| crystal | space group | method | volume [Å3/atom] |
|---|---|---|---|
| ZnBe3O4 | P63mc | DFT (r2SCAN) | 8 |